Computed values

rev-vdW-DF2 gives the H-elimination step cyclo[CH$_{2}$CH$_{2}$CH$_{2}$CH$_{2}$CHCH]* → cyclo[CH$_{2}$CH$_{2}$CH$_{2}$CHCHCH]* + H* on an Ir(100) slab (remark: this method missed its lab check) an E$_{TS}$ − E$_{IS}$, with the adsorbed reactant as initial state of 0.24 eV and a transition-state energy referenced to the vapor-phase reactant of -1.55 eV. DFT (r2SCAN) gives an O atom (bonded to 3 Ga; 3.80 Å from the defect) at interstitial H (charge -1; as a hydroxyl; nearest metals Ga at 2.4 Å, Ga at 2.6 Å, Ga at 2.9 Å, Zn at 3.0 Å and Ga at 3.1 Å) in amorphous Ga-Zn oxide (Ga:Zn = 2:1) (remark: such values missed their lab check; a learned potential made the glass; metals trap two of the electrons) a ¹⁷O quadrupole coupling constant (C_Q) of 5.86 MHz and an electric-field-gradient (EFG) asymmetry η of 0.28. a mean-field microkinetic model on RPBE//rev-vdW-DF2 (worse than guessing on published processes) predicts that thermal ALD of Al3Ti on Al-terminated Al3Ti(110) from TiBr4, then Al(CH3)3 (doses: 10 Pa for 2 s then 100 Pa for 10 s, with 5 s purges) (remark: this model missed its lab check; saturation is unsure, as dense layers rebuild the surface; no growth of Al3Ti, with solid TiC favoured; that may be false, as this functional puts deposition too far uphill) has a net number of Al atoms deposited per unit area per cycle at 100 °C of -0.085 atoms/nm² and a net number of Ti atoms deposited per unit area per cycle at 100 °C of 0.00 atoms/nm². ωB97M-V/SMD//B3LYP-D4 gives the aqueous oxidation of the Si-Si bond of SiF3-Si(SiH3)2GeH3 (a cluster model of SiGe) by HO2⁻ (3 further explicit waters, etchant at 1 mol/L, multistep oxidation) (remark: this method missed its lab check; no saddle was found, so a constrained structure stands in for it) a G$_{rel}$ of the 1st TS (forming Si–O bond, 25 °C, zero at separated reactants) of 23.8 kJ/mol.